At the HSE06 on r2SCAN geometries level, an In atom (bonded to 5 O and 1 H; to 6 O without the defect; 2.12 Å from the defect) at an O vacancy holding one H (charge +1; as H on metal; the missing O was bonded to 3 In and 1 Ga; nearest metals In at 1.9 Å, In at 2.2 Å, In at 2.6 Å, Ga at 2.7 Å and In at 3.8 Å) in amorphous In-Ga-Zn-O (In:Ga:Zn = 3:2:1) (remark: such values missed their lab check, which had only other elements; a learned potential made the glass; the sign means little, as η is near 1) shows a quadrupole coupling C_Q of ¹¹⁵In of -166 MHz.
At the rev-vdW-DF2//r2SCAN+rVV10 level, the NH<sub>3</sub>/Si<sub>0.5</sub>Ge<sub>0.5</sub>(100) adsorption system, clean p(2×2) substrate with buckled dimers (adsorbed as the whole molecule, 0.82 per square nanometre) (remark: the same calculation in r2SCAN+rVV10 missed its lab check; one random arrangement of the alloy) shows an adsorption energy (negative if bound) of -1.35 eV.
At the HSE06-D3(BJ)//r2SCAN+rVV10 level, the reaction O-H* + Hf(MeCp)2Me(OMe) → O-Hf(MeCp)2Me* + MeOH (Hf(MeCp)2Me(OMe) = methoxo(methyl)bis(methylcyclopentadienyl)hafnium) on amorphous HfO2 with 6.7 OH per nm² (1.19 nm² cell) (remark: r2SCAN+rVV10 missed its lab check on barriers; a lower path may exist; one patch of a glass that a learned potential made) shows an activation barrier (from the adsorbed state) of 1.01 eV and a transition-state energy (relative to the separated reactants) of -0.85 eV.
At the DFT (LDA) level, the polar Pca2₁ phase of ZrO<sub>2</sub> with 9.38 cat.% Sc and 9.38 cat.% V (zero stress, one Zr<sub>26</sub>Sc<sub>3</sub>V<sub>3</sub>O<sub>64</sub> special quasirandom structure (SQS)) (remark: not checked against measurements) shows a calculated band gap (counting any defect levels) of 1.74 eV.
At the DFT (LDA) level, NaCl-type MgO with 2 Be substituted for Mg per 16 formula units (one quasi-random cell, (001) film clamped to the lattice of NbN, space group P1, pseudocubic axes a ≤ b) (remark: the same calculation in PBEsol on the r2SCAN+rVV10 structure missed its lab check) shows an optical permittivity along a of 3.22, an optical permittivity along b of 3.22 and an optical permittivity along c of 3.10.
At the r2SCAN on HSE06 geometries level, a Zn vacancy in IGZO in P2/m, no. 10 (Ga and Zn ordered in rows, charge +1, spin 1/2, about C1 symmetry, nucleus: O with 2 Ga at 1.82 to 1.99 Å and 1 Zn at 1.92 Å, 2.93 Å from the atom with the most spin) (remark: the state is in doubt; in a test radical the isotropic part was over 25% off the all-electron value) shows an isotropic ¹⁷O hyperfine coupling a of -6.19 MHz and an axial ¹⁷O hyperfine coupling b (A∥ = a + 2b) of -4.74 MHz.
According to HSE06 ΔSCF, an O atom (bonded to 2 Si at 1.61 to 1.65 Å with an angle of 137°; 2.3 Å from the defect's centre; 0.3 Å into the amorphous SiO2 from the interface) at an O vacancy with added H (charge -1; 1.1 Å into the Si from the interface) in a stack of SiO2 on Si(001) (model 2) (remark: atoms' shifts narrowly missed their lab check; one small model of the interface; the passivant doesn't stay bonded at the defect) has a core-level O 1s binding-energy shift (relative to the same atom without the defect) of -0.42 eV.
At the binary-encounter-Bethe (BEB) theory on Hartree-Fock orbitals with an ωB97M-V threshold level, gaseous Zn(OH)2 (name: dihydroxozinc) (remark: not checked against measurements) shows a total electron-impact ionization cross section at 100 eV of 6.49 Å², a total electron-impact ionization cross section at 200 eV of 5.83 Å², a total electron-impact ionization cross section at 500 eV of 3.91 Å² and a total electron-impact ionization cross section at 1000 eV of 2.54 Å².